Calculated properties

Calculations on a pair made of a substitutional Be impurity at the Ga site and a substitutional Fe impurity at the Ga site in alpha-gallium nitride (charge -1, spin 5/2, about C1 symmetry, nucleus: Be with 4 N at 1.82 to 1.84 Å, part of the defect, 3.13 Å from the atom with the most spin) with DD-PBE0 on HSE06 geometries yield an isotropic hyperfine coupling constant for ⁹Be of -0.49 MHz, a ⁹Be anisotropic hyperfine parameter b (A∥ = a + 2b) of -0.35 MHz, a beryllium-9 nuclear quadrupole coupling constant (NQCC) of -0.06 MHz and a Voronoi atomic spin population ρ of 0.012 electrons.